First-principles data

When MgGa$_2$Se$_2$S$_2$ in R$\bar{3}$m is calculated with r2SCAN+rVV10, the density is 4.07 g/cm³, the energy above competing phases is -12 meV/atom and the cohesive energy is 3.82 eV/atom.
When CaMgCoH$_6$ in P4/nmm is calculated with DFT (r2SCAN), the density is 2.90 g/cm³, the energy above competing phases is 35 meV/atom, the cohesive energy is 2.90 eV/atom and the states at Fermi level is 0.13 per eV per atom.
When Ti$_2$Al$_3$Ge in Amm2 is calculated with DFT (r2SCAN), the density is 4.35 g/cm³, the cohesive energy is 4.44 eV/atom and the states at Fermi level is 0.498 per eV per atom.
When Sr2OBr2 in Ibam is calculated with DFT (r2SCAN), the density is 4.24 g/cm³, the energy above competing phases is 7 meV/atom and the cohesive energy is 4.50 eV/atom.